4H-silicon carbide, defect pair of a F atom occupying a C lattice site and a Si monovacancy, Si_h–C_k site pair, total magnetization 1 μ_B (q = +2) and 2 μ_B (q = +1) / HISS (remark: may be a broken-symmetry spin state; such values missed their lab check) / FWHM at 0 K of the luminescence from electron capture by a centre of charge +2: 0.35 eV / PL band width W(0 K) for hole capture by the +1 state: 0.35 eV
gallium nitride (GaN), defect pair of a Ca atom occupying a Ga lattice site and a N monovacancy, spin-polarized, total moment 0 μB at charge state +2 and 1 μB at charge state +1 / HSE06 hybrid DFT (remark: such values missed their lab check) / FWHM at 0 K of the luminescence from electron capture by a centre of charge +2: 0.40 eV
carbon (C) in Fd-3m, substitutional Fe, spin-polarized, total moment 1 μB at charge state +1 and 0 μB at charge state 0 / DD-r2SCAN (remark: such values missed their lab check) / FWHM at 0 K of the luminescence from electron capture by a centre of charge +1: 0.22 eV / PL band width W(0 K) for hole capture by the 0 state: 0.21 eV
monoclinic hafnia in P21/c, Tc atom occupying a Hf lattice site, spin-polarized, total moment 3 μB at charge state 0 and 2 μB at charge state -1 / DD-r2SCAN (remark: such values missed their lab check) / FWHM at 0 K of the luminescence from electron capture by a centre of charge 0: 0.54 eV
monoclinic zirconium dioxide, W atom occupying a Zr lattice site, spin-polarized, total moment 1 μB at charge state +1 and 2 μB at charge state 0 / HISS (remark: such values missed their lab check) / FWHM at 0 K of the luminescence from electron capture by a centre of charge +1: 0.61 eV
gallium arsenide (GaAs), Cr atom occupying a Ga lattice site, spin-polarized, total moment 2 μB at charge state +1 and 3 μB at charge state 0 / HSE06 hybrid DFT (remark: may be a broken-symmetry spin state; such values missed their lab check) / FWHM at 0 K of the luminescence from electron capture by a centre of charge +1: 0.11 eV
silicon (Si), Cd at an interstitial site, total spin moment of 1 μB in the +1 charge state and 0 μB in the 0 charge state, with a metastable structure in the 0 charge state / r2SCAN meta-GGA (remark: one charge is never the lowest (negative U); such values missed their lab check) / FWHM at 0 K of the luminescence from electron capture by a centre of charge +1: 0.03 eV / PL band width W(0 K) for hole capture by the 0 state: 0.03 eV
beta-silicon nitride, defect pair of a N monovacancy and a Si monovacancy, 3-coordinate N site, mean N–Si bond length 1.73 Å, spin-only moments 2 μB (charge +1) and 1 μB (charge 0) / HSE06 hybrid DFT (remark: such values missed their lab check) / FWHM at 0 K of the luminescence from electron capture by a centre of charge +1: 0.53 eV
alpha-quartz silica, defect pair of a S atom occupying an O lattice site and an O monovacancy, total spin moment of 1 μB in the -1 charge state and 0 μB in the -2 charge state, with a metastable structure in the -2 charge state / HSE06 hybrid DFT (remark: the same atoms are lower as another defect; one charge would lose its carrier to a band; such values missed their lab check) / PL band width W(0 K) for hole capture by the -2 state: 0.67 eV
germanium (Ge), defect pair of substitutional Bi and the vacancy, spin-polarized, total moment 1 μB at charge state -2 and 0 μB at charge state -3 / HSE06 hybrid DFT (remark: depends on the cell's size; such values missed their lab check) / FWHM at 0 K of the luminescence from electron capture by a centre of charge -2: 0.07 eV / PL band width W(0 K) for hole capture by the -3 state: 0.04 eV
HZO (HfZrO4) in Pc, Pt atom occupying a Hf lattice site, spin-polarized, total moment 0 μB at charge state 0 and 1 μB at charge state -1 / HSE06 hybrid DFT (remark: the host also self-traps holes; such values missed their lab check) / PL band width W(0 K) for hole capture by the -1 state: 0.48 eV
disilicon dinitride oxide (Si2N2O) in Cmc21, N monovacancy, spin-polarized, total moment 0 μB at charge state -1 and 1 μB at charge state -2 / HSE06 hybrid DFT (remark: such values missed their lab check) / PL band width W(0 K) for hole capture by the -2 state: 0.62 eV
α-Al2O3 in R-3c, Cr on Al's site, net spin 4 μB at charge -1 and 5 μB at charge -2 / DD-r2SCAN (remark: such values missed their lab check) / PL band width W(0 K) for hole capture by the -2 state: 0.67 eV
CuAu-I ordered InGaAs2, Tc atom occupying a Ga lattice site, spin-polarized, total moment 1 μB at charge state +1 and 0 μB at charge state 0 / HISS (remark: such values missed their lab check) / FWHM at 0 K of the luminescence from electron capture by a centre of charge +1: 0.10 eV / PL band width W(0 K) for hole capture by the 0 state: 0.10 eV
zinc-blende SiGe, Se atom occupying a Si lattice site, chemically ordered alloy, total spin moment of 0 μ_B in the +2 charge state and 1 μ_B in the +1 charge state / HSE06 hybrid DFT (remark: such values missed their lab check) / FWHM at 0 K of the luminescence from electron capture by a centre of charge +2: 0.07 eV / PL band width W(0 K) for hole capture by the +1 state: 0.07 eV
A-type lanthana, Zn atom occupying a La lattice site, spin-polarized, total moment 0 μB at charge state -1 and 1 μB at charge state -2 / r2SCAN meta-GGA (remark: one charge is never the lowest (negative U); one vibration describes it poorly; the host also self-traps holes; such values missed their lab check) / PL band width W(0 K) for hole capture by the -2 state: 0.44 eV